Simulation summary

r2SCAN+U gives NiMnPtO5 (space group Cc) a ΔH_f of -1.23 eV per atom.
r2SCAN predicts that a (0 1 0)-oriented surface of orthorhombic Ti₂Mn₂FeAl (space group No. 63) has a γ_surf of 2.20 J/m^2.